First-principles data

crystal	space group	theory	atomic volume [Å3/atom]
SnSiO4	No. 216	PBE	22.9